First-principles data

formula; system; functional; remark; result
Zn + Hf system (two neutral atoms in free space); lowest state found, referenced to the free atoms; scalar-relativistic ωB97M-V; "not checked against measurements; lacks spin-orbit coupling, which matters here"; "interaction energy (1 Å apart) 157.1 eV; interaction energy (1.1 Å apart) 99.43 eV; interaction energy (1.2 Å apart) 63.88 eV; interaction energy (1.3 Å apart) 41.70 eV; interaction energy (1.4 Å apart) 27.78 eV; interaction energy (1.5 Å apart) 18.89 eV"
regular Zn–O bond near the interface between amorphous InGa3Zn2O8 and amorphous HfO2 on top of it; 0.3 Å into the amorphous HfO2 from interface 1, total charge 0, reaction: Zn-O + H2O → Zn-OH + H-O; HSE06 + transition-state theory with a kT/h prefactor; "one path at one site in one model; an end point may not be fully relaxed; not checked against measurements"; "log10 of the zero-point-corrected forward rate per second (at 125 °C) -1.2; log10 of the zero-point-corrected forward rate per second (at 400 °C) 4.8"
Cl at the coincidence interface of Cu(111) with Si-terminated 3C-SiC(111); one solute atom per 0.72 nm², matched at 13:9 surface cells, rotated by 13.9°, SiC strained by -1.4% and -1.4%; RPBE; "the same calculation in r2SCAN missed its lab check; an idealized interface, with no sites tried inside the SiC; the conductor would break within itself first"; Rice-Wang change in the work of separation per solute atom (negative if embrittling) (solute on the Cu fracture surface) -1.95 eV
bulk diffusion of H in fcc Rh; -; PBEsol; the same calculation in r2SCAN missed its lab check; activation energy including any defect formation 0.49 eV